amorphous indium gallium zinc oxide with an atomic ratio of In:Ga:Zn = 1:1:2, O atom (neighbours Ga at 1.82 Å (which has 3 O), Zn at 1.87 Å (4 O), Zn at 1.95 Å (4 O); 3.23 Å from the defect) at an O vacancy with one H 3.4 Å away (charge 0; as H on metal; the missing O was bonded to 1 Ga and 3 Zn; the metals nearest to the vacant site are Zn at 1.8 Å, Ga at 1.8 Å, Zn at 2.9 Å, Zn at 3.4 Å and Zn at 3.4 Å)
functional: r²SCAN
remark: a learned potential made the glass; this form is never the stable one in HSE06
s-orbital spin population in the atom's PAW sphere: 0.006 electrons
p contribution to the atom's net spin in its projector augmented-wave (PAW) sphere: 0.091 electrons

amorphous InGaZnO4, In atom (neighbours O at 2.09, 2.11, 2.12, 2.25 and 2.28 Å; nearest metal Zn at 3.06 Å; 4.1 Å from the defect) at an O vacancy holding one H (charge 0; as H on metal; the missing O was bonded to 1 In, 1 Ga and 2 Zn; nearest metals Ga at 2.0 Å, Zn at 2.2 Å, In at 2.3 Å, Zn at 2.4 Å and In at 3.5 Å)
functional: LAK on r2SCAN geometries
remark: a learned potential made the glass; it may ionize in a larger cell; this form is never the stable one in HSE06
s-orbital spin population in the atom's PAW sphere: 0.006 electrons
p contribution to the atom's net spin in its projector augmented-wave (PAW) sphere: 0.003 electrons
atomic d spin population ρd within the PAW radius: 0.001 electrons

amorphous Ga2O3, Ga atom (neighbours O at 1.82, 1.83, 1.87 and 1.88 Å; nearest metal Ga at 2.99 Å; 4.13 Å from the defect) at an O vacancy with one H 3.0 Å away (charge 0; as H on metal; the missing O was bonded to 3 Ga; the metals nearest to the vacant site are Ga at 1.2 Å, Ga at 1.8 Å, Ga at 2.5 Å, Ga at 3.1 Å and Ga at 3.2 Å)
functional: LAK on r2SCAN geometries
remark: a learned potential made the glass; this form is never the stable one in HSE06
s-orbital spin population in the atom's PAW sphere: 0.002 electrons
p contribution to the atom's net spin in its projector augmented-wave (PAW) sphere: 0.002 electrons
atomic d spin population ρd within the PAW radius: 0.001 electrons

amorphous In-Zn-O with In:Zn = 1:1, In atom (neighbours O at 2.01, 2.03 and 2.14 Å; nearest metal Zn at 2.88 Å; 2.89 Å from the defect) with the most spin in its sphere at an O vacancy holding one H (charge 0; as H on metal; the missing O was bonded to 1 In and 2 Zn; nearest metals Zn at 1.6 Å, In at 2.1 Å, Zn at 2.3 Å, In at 2.9 Å and Zn at 3.4 Å)
functional: HSE06 on r2SCAN geometries
remark: a learned potential made the glass; this form is never the stable one in HSE06
s-orbital spin population in the atom's PAW sphere: 0.105 electrons
p contribution to the atom's net spin in its projector augmented-wave (PAW) sphere: 0.090 electrons
atomic d spin population ρd within the PAW radius: 0.007 electrons

amorphous Ga-Zn oxide (Ga:Zn = 1:2), Ga atom (neighbours O at 1.82, 1.84 and 1.88 Å; nearest metal Zn at 3.02 Å; 1.88 Å from the defect) with the most spin in its sphere at an O vacancy holding one H (charge 0; as H on metal; the missing O was bonded to 1 Ga and 2 Zn; nearest metals Zn at 1.7 Å, Ga at 1.9 Å, Zn at 2.3 Å, Zn at 3.2 Å and Zn at 3.4 Å)
functional: LAK on r2SCAN geometries
remark: a learned potential made the glass; it may ionize in a larger cell; this form is never the stable one in HSE06
s-orbital spin population in the atom's PAW sphere: 0.108 electrons
p contribution to the atom's net spin in its projector augmented-wave (PAW) sphere: 0.110 electrons
atomic d spin population ρd within the PAW radius: 0.003 electrons

amorphous In-Ga-Zn oxide (In:Ga:Zn = 5:1:6), In atom (neighbours O at 2.06, 2.06, 2.07 and 2.07 Å; nearest metal Zn at 3.03 Å; 2.27 Å from the defect) at an O vacancy (charge +1; the missing O was bonded to 2 In and 2 Zn; nearest metals Zn at 2.1 Å, In at 2.1 Å, Zn at 2.2 Å, In at 2.3 Å and Ga at 3.7 Å)
functional: r²SCAN
remark: a learned potential made the glass; the structure isn't a minimum in HSE06; it may ionize in a larger cell; this form is never the stable one in HSE06
s-orbital spin population in the atom's PAW sphere: 0.010 electrons
p contribution to the atom's net spin in its projector augmented-wave (PAW) sphere: 0.003 electrons
atomic d spin population ρd within the PAW radius: 0.003 electrons

amorphous indium gallium zinc oxide with an atomic ratio of In:Ga:Zn = 1:4:1, Ga atom (neighbours O at 1.84, 1.86 and 1.86 Å; nearest metal Ga at 2.66 Å; 1.75 Å from the defect) with the most spin in its sphere at an O vacancy with one H 3.0 Å away (charge 0; as a hydroxyl; the missing O was bonded to 1 In and 2 Ga; the metals nearest to the vacant site are Ga at 1.4 Å, In at 1.7 Å, Ga at 1.7 Å, Ga at 3.3 Å and Ga at 3.4 Å)
functional: HSE06 on r2SCAN geometries
remark: a learned potential made the glass; it may ionize in a larger cell
s-orbital spin population in the atom's PAW sphere: 0.096 electrons
p contribution to the atom's net spin in its projector augmented-wave (PAW) sphere: 0.076 electrons
atomic d spin population ρd within the PAW radius: 0.008 electrons

amorphous Ga-Zn oxide (Ga:Zn = 5:1), Ga atom (neighbours O at 1.81, 1.82, 1.82 and 1.93 Å; nearest metal Ga at 2.87 Å; 3.09 Å from the defect) at an O vacancy with one H 2.2 Å away (charge 0; as H on metal; the missing O was bonded to 2 Ga and 1 Zn; the metals nearest to the vacant site are Ga at 1.8 Å, Ga at 2.0 Å, Zn at 2.4 Å, Ga at 3.1 Å and Ga at 3.1 Å)
functional: LAK on r2SCAN geometries
remark: a learned potential made the glass; this form is never the stable one in HSE06
s-orbital spin population in the atom's PAW sphere: -0.002 electrons
p contribution to the atom's net spin in its projector augmented-wave (PAW) sphere: -0.004 electrons
atomic d spin population ρd within the PAW radius: 0.000 electrons

amorphous In-Ga-Zn oxide (In:Ga:Zn = 1:2:1), In atom (neighbours O at 2.16, 2.20, 2.21, 2.24, 2.32 and 2.34 Å; nearest metal Ga at 3.06 Å; 2.68 Å from the defect) at an O vacancy with one H 3.7 Å away (charge 0; as H on metal; the missing O was bonded to 1 In and 2 Ga; the metals nearest to the vacant site are In at 1.7 Å, Ga at 1.8 Å, In at 2.7 Å, Ga at 2.8 Å and Ga at 3.2 Å)
functional: r²SCAN
remark: a learned potential made the glass; it may ionize in a larger cell; this form is never the stable one in HSE06
s-orbital spin population in the atom's PAW sphere: 0.005 electrons
p contribution to the atom's net spin in its projector augmented-wave (PAW) sphere: 0.000 electrons
atomic d spin population ρd within the PAW radius: 0.000 electrons

amorphous In-Ga-Zn oxide (In:Ga:Zn = 1:3:2), In atom (neighbours O at 2.07, 2.07, 2.16, 2.18 and 2.26 Å; nearest metal Ga at 2.89 Å; 5.34 Å from the defect) at an O vacancy holding one H (charge 0; as H on metal; the missing O was bonded to 2 Ga and 1 Zn; nearest metals Ga at 2.0 Å, Zn at 2.0 Å, Ga at 2.1 Å, Ga at 3.4 Å and Zn at 3.9 Å)
functional: r²SCAN
remark: a learned potential made the glass; this form is never the stable one in HSE06
s-orbital spin population in the atom's PAW sphere: 0.003 electrons
p contribution to the atom's net spin in its projector augmented-wave (PAW) sphere: 0.000 electrons
atomic d spin population ρd within the PAW radius: 0.000 electrons

amorphous In-Ga-O with In:Ga = 2:1, Ga atom (neighbours O at 1.83, 1.85 and 1.87 Å; nearest metal In at 3.09 Å; 1.83 Å from the defect) with the most spin in its sphere at an O vacancy (charge +1; the missing O was bonded to 2 In and 1 Ga; nearest metals Ga at 1.8 Å, In at 2.1 Å, In at 2.3 Å, In at 3.2 Å and Ga at 3.3 Å)
functional: LAK on r2SCAN geometries
remark: a learned potential made the glass; the structure isn't a minimum in HSE06; it may ionize in a larger cell; this form is never the stable one in HSE06
s-orbital spin population in the atom's PAW sphere: 0.081 electrons
p contribution to the atom's net spin in its projector augmented-wave (PAW) sphere: 0.066 electrons
atomic d spin population ρd within the PAW radius: 0.009 electrons

amorphous In-Ga-Zn oxide (In:Ga:Zn = 2:1:2), In atom (neighbours O at 2.03, 2.13, 2.19 and 2.22 Å; H at 1.84 Å; nearest metal Zn at 3.12 Å; 1.84 Å from the defect) at an O vacancy holding one H (charge 0; as H on metal; the missing O was bonded to 2 In and 1 Zn; nearest metals Zn at 1.8 Å, In at 2.2 Å, In at 2.3 Å, Zn at 2.9 Å and Ga at 3.5 Å)
functional: LAK on r2SCAN geometries
remark: a learned potential made the glass; it may ionize in a larger cell; this form is never the stable one in HSE06
s-orbital spin population in the atom's PAW sphere: 0.026 electrons
p contribution to the atom's net spin in its projector augmented-wave (PAW) sphere: 0.024 electrons
atomic d spin population ρd within the PAW radius: 0.003 electrons

amorphous indium gallium zinc oxide with an atomic ratio of In:Ga:Zn = 1:1:4, Zn atom (neighbours O at 1.88, 1.89 and 1.91 Å; nearest metal Zn at 2.87 Å; 2.3 Å from the defect) at an O vacancy holding one H (charge 0; as H on metal; the missing O was bonded to 1 Ga and 2 Zn; nearest metals Ga at 1.9 Å, Zn at 2.0 Å, Zn at 2.3 Å, In at 2.8 Å and Zn at 3.5 Å)
functional: r²SCAN
remark: a learned potential made the glass; it may ionize in a larger cell; this form is never the stable one in HSE06
s-orbital spin population in the atom's PAW sphere: 0.003 electrons
p contribution to the atom's net spin in its projector augmented-wave (PAW) sphere: 0.004 electrons
atomic d spin population ρd within the PAW radius: 0.003 electrons

amorphous Ga-Zn-O with Ga:Zn = 1:5, Ga atom (neighbours O at 1.82, 1.83 and 1.85 Å; nearest metal Zn at 2.68 Å; 2.71 Å from the defect) at an O vacancy holding one H (charge 0; as H on metal; the missing O was bonded to 1 Ga and 2 Zn; nearest metals Zn at 1.8 Å, Zn at 2.1 Å, Zn at 2.7 Å, Ga at 2.7 Å and Zn at 2.8 Å)
functional: HSE06 on r2SCAN geometries
remark: a learned potential made the glass; this form is never the stable one in HSE06
s-orbital spin population in the atom's PAW sphere: 0.047 electrons
p contribution to the atom's net spin in its projector augmented-wave (PAW) sphere: 0.070 electrons
atomic d spin population ρd within the PAW radius: 0.025 electrons

amorphous In-Ga-Zn oxide (In:Ga:Zn = 4:2:3), In atom (neighbours O at 2.06, 2.11, 2.16, 2.18 and 2.26 Å; nearest metal In at 3.15 Å; 5.34 Å from the defect) at an O vacancy holding one H (charge 0; as H on metal; the missing O was bonded to 2 In and 1 Zn; nearest metals Zn at 1.8 Å, In at 1.8 Å, In at 3.3 Å, Ga at 3.5 Å and In at 3.5 Å)
functional: LAK on r2SCAN geometries
remark: a learned potential made the glass; it may ionize in a larger cell; this form is never the stable one in HSE06
s-orbital spin population in the atom's PAW sphere: 0.002 electrons
p contribution to the atom's net spin in its projector augmented-wave (PAW) sphere: 0.000 electrons
atomic d spin population ρd within the PAW radius: 0.000 electrons